First-principles data

We ran HSE06 on r²SCAN geometries on a Zn atom (bonded to 4 O at 1.95 to 2.08 Å) in melt-quenched amorphous InGaZnO<sub>4</sub> (quench rate 3 K/ps) (quenched, defect-free, sample ID 8) (remark: such values missed their lab check; a learned potential made the glass) and found that its ⁶⁷Zn quadrupole coupling C_Q (eQV_zz/h) is -16.5 MHz.